DFT results

Within EV93, MgScAlHfO₆ in R3, no. 146 is found to have a hole effective mass (harmonic mean over directions) of 1.612 m_0.

Within DFT-r2SCAN, Ga₂Al₂PSb₃ in C2, no. 5 is found to have a hole effective mass (harmonic mean over directions) of 0.191 m_0, a Hill-averaged shear modulus G_H of 37.67 GPa, an isotropic Young's modulus in the Voigt–Reuss–Hill (VRH) scheme of 93.93 GPa, an isotropic Poisson ratio (VRH) of 0.247 and a H_V (empirical estimate) of 5.688 GPa.

InGaMgO₄ in R3m, no. 160 (+1.6% biaxial strain in (0001), no Poisson relaxation) was studied in DFT-r2SCAN (remark: doubtful), where its hole effective mass (harmonic mean over directions) equals 2.922 m_0.

Within MS2, Ta₂MoO₈ in Cmm2, no. 35 ((100) plane strained biaxially by +2.4%) is found to have a hole effective mass (harmonic mean over directions) of 2.551 m_0, an E_strained − E_unstrained of 15.71 meV per atom and a mean in-plane normal stress in the tension-positive convention of 7.465 GPa.

CuAlTe₂ in P4₂/m, no. 84 was studied in PBEsol+D3, where its hole effective mass (harmonic mean over directions) equals 0.729 m_0.

V2O5 in P-1 was studied in GLLB-SC, where its hole effective mass (harmonic mean over directions) equals 3.322 m_0.

Within AK13, RbCaH₃ in Pm-3m, no. 221 ((001) plane strained biaxially by +1.6%) (remark: doubtful) is found to have a hole effective mass (harmonic mean over directions) of 2.414 m_0.

Within vdW-DF3-opt1, InBiSi₂O₇ in C2, no. 5 (remark: doubtful) is found to have a hole effective mass (harmonic mean over directions) of 1.308 m_0.